DFT results

DFT (PBEsol) predicts that Ba2CdIn7 [P-4m2, tetragonal] has a density of states within about 0.2 eV of the Fermi level of 0.332 states/eV per atom.